Relaxed structures from a DFT study of SiHOC(CH3)(CHC(CH3)(O)) adsorbed on Ru(10-11)

They can include metastable forms and reference structures, such as a clean host or a free molecule. Learned potentials proposed many of the starting structures, and made any amorphous part.

A slab (C5H8O2Ru56Si), relaxed in rev-vdW-DF2 with the first 28 atoms held:
72
Lattice="9.7555 0 0 -4.8777 9.4871 0 0 0 25" pbc="T T F"
Ru 3.493 0 6
Ru 8.371 1.355 6
Ru 3.493 2.711 6
Ru -1.385 4.066 6
Ru 3.493 5.421 6
Ru -1.385 6.777 6
Ru 3.493 8.132 6
Ru 0.866 0 6.343
Ru 5.743 1.355 6.343
Ru 0.866 2.711 6.343
Ru 5.744 4.066 6.343
Ru 0.866 5.421 6.343
Ru 5.744 6.777 6.343
Ru 0.866 8.132 6.343
Ru 7.241 0 8.058
Ru 2.363 1.355 8.058
Ru 7.241 2.711 8.058
Ru 2.363 4.066 8.058
Ru -2.515 5.421 8.058
Ru 2.363 6.777 8.058
Ru -2.515 8.132 8.058
Ru 4.614 0 8.401
Ru -0.264 1.355 8.401
Ru 4.614 2.711 8.401
Ru -0.264 4.066 8.401
Ru 4.614 5.421 8.401
Ru -0.264 6.777 8.401
Ru 4.614 8.132 8.401
Ru 1.233 2.736 10.134
Ru 6.096 4.083 10.149
Ru 6.123 6.773 10.108
Ru 6.096 1.351 10.158
Ru 1.223 5.445 10.161
Ru 1.226 8.134 10.163
Ru -3.639 9.482 10.157
Ru 8.373 0.011 10.472
Ru 3.459 1.348 10.492
Ru 8.342 2.712 10.477
Ru 3.47 4.075 10.486
Ru -1.39 5.415 10.48
Ru 3.482 6.793 10.484
Ru -1.408 8.114 10.49
Ru 5.029 0.014 12.138
Ru 0.099 1.373 12.133
Ru 5.012 2.72 12.138
Ru 0.131 4.072 12.127
Ru 5.038 5.436 12.143
Ru 0.154 6.781 12.206
Ru 5.005 8.151 12.151
Ru 7.218 1.374 12.439
Ru 2.346 2.755 12.418
Ru 7.215 4.045 12.415
Ru 2.384 5.43 12.427
Ru 2.367 8.138 12.44
Ru 2.424 0.091 12.548
Ru -2.56 6.746 12.563
O -1.011 6.605 13.991
Si 9.458 0.041 14.065
C -1.951 7.438 14.521
C -1.668 8.879 14.466
H -0.602 9.142 14.581
C 2.255 0.432 14.723
H 2.095 2.6 14.773
H 3.776 1.963 14.977
H 3.443 9.393 15.046
O 0.977 0.13 15.194
C 2.717 1.781 15.208
H -2.909 5.775 15.494
C -2.7 6.836 15.683
H -3.636 7.373 15.869
H 2.565 1.854 16.3
H -2.072 6.914 16.589
